[HSE06] zinc-blende AlP (F-43m), O on P's site: shortest O–Al separation, defect charge 0 = 1.92 Å, distance of the O atom from the lattice site, charge 0 = 0.60 Å, shortest O–Al separation, defect charge -1 = 1.85 Å, distance of the O atom from the lattice site, charge -1 = 0.81 Å
[r2SCAN] In-Ga-Zn oxide (amorphous, 5:1:3 metal atomic ratio), O atom (bonded to 2 In and 2 Zn; 3.24 Å from the defect) at an O vacancy (charge 0; the missing O was bonded to 2 In and 1 Zn; nearest metals In at 1.4 Å, In at 2.1 Å, Zn at 2.2 Å, In at 3.2 Å and Zn at 3.3 Å) (remark: not checked against measurements; a learned potential made the glass; with the core hole its sign may differ): initial-state contribution to the O 1s binding energy shift from the average over O atoms in the defect-free film = -0.42 eV, initial-state oxygen 1s core-electron binding energy minus that of the same atom without the defect = -0.01 eV
[PBEsol on HSE06 geometries] rutile TiO2 (P4_2/mnm, tetragonal), Fe_Ti defect, charge +1, spin 3/2, about C2v symmetry, nucleus: O with 1 Fe at 1.85 Å and 2 Ti at 1.98 to 2.07 Å, 1.85 Å from the atom with the most spin, mean of 4 alike (remark: this charge is never the stable one; the ground state is unsure): ¹⁷O hyperfine coupling (Axx + Ayy + Azz)/3 = -2.69 MHz, axial component of the ¹⁷O hyperfine tensor, (A∥ − A_iso)/2 = 4.70 MHz, oxygen-17 quadrupole coupling constant (QCC) = -4.42 MHz, spin-up minus spin-down electron count in the atom's Voronoi cell = 0.107 electrons
[r2SCAN] amorphous InGaZnO4 (cooled at 3 K/ps), O atom (bonded to 1 In and 2 Ga; to 2 In and 2 Ga without the defect; 2.63 Å from the defect) at an O vacancy (charge +2; the missing O was bonded to 3 In; nearest metals In at 2.3 Å, In at 2.6 Å, In at 2.7 Å, Ga at 2.8 Å and Ga at 3.1 Å) (remark: not checked against measurements; a learned potential made the glass; without the cell's charged background, about 0.2 eV higher per unit of positive charge; with the core hole its sign may differ): initial-state contribution to the O 1s binding energy shift from the average over O atoms in the defect-free film = 0.21 eV, initial-state oxygen 1s core-electron binding energy minus that of the same atom without the defect = -0.01 eV
[scalar-relativistic r2SCAN] single gas-phase pair of neutral Ar and Ru atoms, Φ = V/VC, with VC the bare-nucleus Coulomb repulsion, lowest electronic state found (remark: not checked against measurements): screening function χ at an internuclear separation of 3.25 Å = 3.23e-06
[r2SCAN on r2SCAN+rVV10 geometries] bare, unpassivated (110) GaAs, Si atom (in Cl3Si; bonded to 3 Cl, and to As of the surface) of reacted SiCl4 (split into Cl3Si (on As) and Cl (on Ga)), coverage = 0.74/nm2 (remark: other products may be lower): Bader charge on Si in the ground state = 2.38 e, Q_Bader of Si (final state, incl. core-hole charge) = 1.58 e, increase in the adsorbate's Bader electron population with the core hole (an overestimate of the charge transfer) = 0.82
[PBE0-D3(BJ)//ωB97X-D3(BJ)] gas-phase dissociative electron attachment e⁻ + SnCp2 → SnCp⁻ (rearranged) + Cp (remark: not checked against measurements): thermodynamic threshold energy at 0 K = 1.84 eV
[r2SCAN ΔSCF] In-Ga-Zn oxide (amorphous, 2:3:1 metal atomic ratio), O atom (neighbours Ga at 1.90 Å (which has 5 O), Ga at 2.01 Å (5 O), In at 2.17 Å (6 O), Ga at 2.19 Å (5 O); 2.4 Å from the defect) at an O vacancy (charge +2; the missing O was bonded to 1 In and 2 Ga; nearest metals In at 2.1 Å, Ga at 2.3 Å, Ga at 2.5 Å, Ga at 2.6 Å and Ga at 3.5 Å) (remark: not checked against measurements; a learned potential made the glass; without the cell's charged background, about 0.2 eV higher per unit of positive charge): O 1s binding energy relative to the average for oxygen in the defect-free film = 0.01 eV
[r2SCAN+rVV10] Si(100)-(2×1), with one F on each dimer atom, etch step (*Si)2(*SiF)SiF + MeOH(g) → (*Si)2(*SiF)Si(OCH3) + HF(g) (MeOH replacing F), 1.18 nm² cell: change in the slab's outward dipole per simulation cell on going from the unreacted surface to the saddle point = 0.69 e Å, net charge on the reacting Si atom at the transition state from Hirshfeld population analysis = 0.17 e, net charge on the reacting F atom at the transition state from Hirshfeld population analysis = -0.25 e, net charge on the reacting O atom at the transition state from Hirshfeld population analysis = -0.10 e, net charge on the reacting H atom at the transition state from Hirshfeld population analysis = 0.14 e, Δμ per cell along the outward normal (final minus initial surface, any gaseous product removed) = 0.33 e Å
[r2SCAN with HSE06 band edges + a polaron self-interaction correction] Al7BN8 (Cm, monoclinic), Hf_B defect, chemically ordered alloy (remark: this method missed its lab check on levels): zero-phonon line (ZPL) for hole capture at q = 0 = 4.16 eV, dFC (hole capture, initial charge state 0) = 0.76 eV, average phonon energy for hole capture in charge state 0 = 81 meV, lower bound on the Huang–Rhys factor S for hole capture in charge state 0 = 9.3, classical activation barrier to radiationless hole capture at a centre of charge 0 = 3.84 eV, emission linewidth at 300 K for hole capture by the 0 charge state = 0.61 eV
[r2SCAN+rVV10] organosilicate glass (SiCOH) with CH2 as a quarter of its bridges (modelled as Si32C16O48H32), reaction Si-C + NH3 → Si-NH2 + H-C of one molecule with one Si-C bond, at one 1.88 Å bond picked for a low transition state, with the attacked Si bonded to 1 O and 3 C, and the leaving C to 2 H and 2 Si at angles of 103°, 112° and 120° to the bond, in the product (remark: the glass is a bond-switching model): distance of the departing carbon atom from the attacked silicon atom = 3.37 Å, Si···N separation of the attacked centre and the guest molecule's N = 1.70 Å, distance between the attacking molecule's nitrogen and the transferring hydrogen = 2.57 Å, internuclear distance r from the migrating H to the leaving-group C = 1.09 Å
[rev-vdW-DF2//r2SCAN+rVV10] amorphous Al2O3 with 7.2 OH per 100 Å² of surface, reaction [C8H17S]* + MoCl5 → Cl* + [C8H17S]MoCl4 at a full inhibitor layer of 1-octanethiol (bound by OctSH + OH* → C8H17S* + H2O; 4.5 per nm²), in-plane cell area 1.11 nm² (remark: not checked against measurements; one patch of a glass that a learned potential made; the slab has a lower form): energy of the adsorbed products relative to the separated reactants = -0.88 eV
[binary-encounter-Bethe (BEB) theory on Hartree-Fock orbitals with an ωB97M-V threshold] gaseous SiF2(OtBu), name: (tert-butoxo)difluorosilicon (remark: not checked against measurements): total electron ionization cross section at 70 eV = 14.9 Å², total electron ionization cross section at 100 eV = 15.1 Å², total electron ionization cross section at 200 eV = 12.7 Å², total electron ionization cross section at 500 eV = 7.79 Å², total electron ionization cross section at 1000 eV = 4.81 Å²
[r2SCAN+rVV10] SiMe3(NMe2) adsorbed on bare CoSi2(111), ending in a Si-Co-Si trilayer, coverage 0.91 × 10¹⁴ cm⁻², molecular state: distortion energy of the surface on adsorption = 0.14 eV, E_def(adsorbate) = 0.43 eV, ΔE_int of the deformed adsorbate and slab = -1.68 eV, nonlocal correlation contribution to the adsorption energy (dispersion) = -0.58 eV
[B2GP-PLYP-D3(BJ)//ωB97X-D3(BJ)] gas-phase dissociative ionization e⁻ + Si(NH2)(NMe2)2 → Si(NH2)(NMe2)⁺ + NMe2 + 2 e⁻ (remark: not checked against measurements): thermodynamic threshold energy at 0 K = 9.67 eV
[rev-vdW-DF2] single-atom F adsorbate on the Ir(211) facet: ΔZPVE on adsorption = 0.04 eV, net QTAIM charge on the adsorbate = -0.59 e, change in work function due to adsorption of one adsorbate per 1.09 nm² = 0.21 eV, maximum harmonic vibrational wavenumber of the adsorbate = 384 cm-1